Computed values

* gas-phase reaction SiF3(Me-amd) → SiF2(Me-amd) + F, Me-amd: N,N'-dimethylacetamidinato: a collision-limit estimate on ωB97M-V//PBE0-D3(BJ) (remark: not checked against measurements) log10(k∞,max/s⁻¹) at 200 °C -56.5, log10(k∞,max/s⁻¹) at 300 °C -43.5, log10(k∞,max/s⁻¹) at 400 °C -34.3
* otherwise clean Si(001)-2×1, reaction SiH2CH3* → SiH2* + CH3* (decomposition of an adsorbed fragment; the group's CH3 moves to a surface Si atom that is bonded to its site, and its Si atom bonds to a surface Si atom that is bonded to its site) at neighbouring atoms of two dimers in one row (Si-SiH2CH3 and Si-H), 2.36 nm² cell: transition-state theory on HSE06-D3(BJ)//r2SCAN+rVV10 (remark: r2SCAN+rVV10 missed its lab check on barriers; a bare dimer is flat rather than buckled in some state) log₁₀ of the first-order rate constant for barrier crossing at 400 °C, in s⁻¹ 3.3, log₁₀ of the first-order rate constant for barrier crossing at 600 °C, in s⁻¹ 5.2, log₁₀ of the first-order rate constant for barrier crossing at 800 °C, in s⁻¹ 6.4, log₁₀ of the first-order rate constant for barrier crossing at 1000 °C, in s⁻¹ 7.2
* diamond-structure Ge (Fd-3m) in which B replaces 1.85% of the atoms (N_B = 8.1×10²⁰ cm⁻³), periodic dopants in charge state q = 0, undoped lattice parameters from r2SCAN, w/o SOC, CB edge taken as Ec(L): LAK on r2SCAN geometries (remark: the same calculation in HSE06 missed its lab check) calculated bandgap shift of the undoped host with the same number of holes and a uniform compensating background 0.004 eV, blue shift of the absorption edge of the undoped host at the same hole concentration in jellium 0.663 eV, hole optical effective mass (undoped host, same hole concentration, jellium background) 0.304 m0, unscreened plasma energy of the pristine host with as many holes and a uniform compensating background charge 1.92 eV
* B at the Mo(001)/TiN(001) coincidence interface, solute coverage 1 atom per 0.79 nm², 8:9 coincidence cell, 45° rotation, TiN strained -0.7% and -0.7%: r2SCAN meta-GGA (remark: this method missed its lab check; an idealized interface, with no sites tried inside the TiN) effect of solute on work of separation, per solute atom, Rice-Wang (positive = cohesion-enhancing, negative = embrittling), Mo-side fracture surface carrying the solute -0.40 eV, solute-induced change in work of separation, with the solute on the Mo side after fracture -0.08 J m⁻²